First-principles data

r2SCAN+rVV10 predicts that one In atom on free-standing pristine monolayer InSe (remark: not checked against measurements) has a barrier to cross the sheet from its landing position of 1.82 eV.
RPBE on r2SCAN+rVV10 geometries gives one W atom on suspended graphene with a V2 defect whose 4 dangling-bond atoms are exchanged alternately for N and O (remark: not checked against measurements; a trap on the path costs more to leave; assumes that the spin changes freely; leaving the opening costs more) a barrier to cross the sheet from its landing position of 2.58 eV.
rev-vdW-DF2 on r2SCAN+rVV10 geometries predicts that one Mn atom on free-standing graphene with a single C vacancy under 2% biaxial tensile strain (remark: not checked against measurements) has a barrier to cross the sheet from its landing position of 2.10 eV.
HSE06+rVV10 on r2SCAN+rVV10 geometries predicts that one Mo atom on a free-standing octahedral (1T) PtSe2 monolayer missing one Se atom from its upper face (remark: not checked against measurements; from below, a trap on the path costs more to leave; assumes that the spin changes freely) has an activation energy for passing through the sheet from above, starting from the landing site of 2.80 eV and a through-layer migration barrier for an atom landing on the lower face, relative to its landing site of 0.26 eV.
rev-vdW-DF2 on r2SCAN+rVV10 geometries predicts that one Al adatom on free-standing monolayer 1H-MoS2 with one Mo replaced by Re (remark: not checked against measurements) has a barrier to cross the sheet from its landing position of 2.95 eV.
HSE06+rVV10 on r2SCAN+rVV10 geometries predicts that single Rh atom on freestanding 1T-PtS2 monolayer with two S vacancies at nearest sites on opposite faces (remark: not checked against measurements; the empty opening is metastable) has a barrier to cross the sheet from its landing position of 2.09 eV.
HSE06+rVV10 on r2SCAN+rVV10 geometries predicts that an Bi atom adsorbed on free-standing defective graphene with a tetravacancy, one C and its first-neighbour shell being absent (remark: not checked against measurements; assumes that the spin changes freely) has a barrier to cross the sheet from its landing position of 2.21 eV.
rev-vdW-DF2 on r2SCAN+rVV10 geometries predicts that Mo single atom on pristine 1H-phase MoS2 monolayer, free-standing (remark: not checked against measurements; the saddle is unconfirmed; a trap on the path costs more to leave; assumes that the spin changes freely) has a barrier to cross the sheet from its landing position of 1.87 eV.
RPBE on r2SCAN+rVV10 geometries gives single Cs adatom on free-standing pristine graphene (remark: not checked against measurements) a barrier to cross the sheet from its landing position of 18.10 eV.
rev-vdW-DF2 gives one Zn atom on free-standing monolayer 1H-TaS2 with one Ta vacancy (remark: not checked against measurements; a trap on the path costs more to leave; leaving the opening costs more) a barrier to cross the sheet from its landing position of 0.16 eV.
r2SCAN+rVV10 gives single lithium atom on free-standing monolayer 1H-MoS2 with O in place of both S atoms of one column (remark: not checked against measurements; assumes that the spin changes freely) a barrier to cross the sheet from its landing position of 5.42 eV.
HSE06+rVV10 on r2SCAN+rVV10 geometries gives one Mo adatom on free-standing monolayer h-BN with a four-atom hole (one N and its three neighbours) whose 6 rim atoms each carry one H (remark: not checked against measurements; assumes that the spin changes freely) a barrier to cross the sheet from its landing position of 1.90 eV.
HSE06+rVV10 on r2SCAN+rVV10 geometries gives isolated Nb atom on substrate-free 1H-WS2 single layer with two side-by-side through-thickness S divacancies (remark: not checked against measurements; leaving the opening costs more) a barrier to cross the sheet from its landing position of 2.71 eV.
HSE06+rVV10 on r2SCAN+rVV10 geometries gives one Li atom on free-standing graphene with a 21.8° tilt boundary of pentagons and heptagons (remark: not checked against measurements) a barrier to cross the sheet from its landing position of 3.43 eV.
r2SCAN+rVV10 on rev-vdW-DF2 geometries predicts that one Ti atom on free-standing monolayer 1H-TaS2 with one S vacancy in the upper face (remark: not checked against measurements; noisy, as this method makes the sheet falsely magnetic) has an activation energy for passing through the sheet from above, starting from the landing site of 2.48 eV and a through-layer migration barrier for an atom landing on the lower face, relative to its landing site of 2.48 eV.
rev-vdW-DF2 on r2SCAN+rVV10 geometries gives one calcium atom on a suspended hexagonal BN single layer with one nitrogen monovacancy (remark: not checked against measurements) an activation energy for passing through the sheet from above, starting from the landing site of 3.66 eV and a through-layer migration barrier for an atom landing on the lower face, relative to its landing site of 3.66 eV.